We ran PBE on ordered Sn0.5Si0.25Ge0.25 (P-4m2, No. 115) (remark: doubtful: it includes the strain energy of another functional's geometry) and found that its energy relative to the composition-weighted average of SiGe3 and Sn3Si in their P-4m2 forms is 10.77 meV/atom.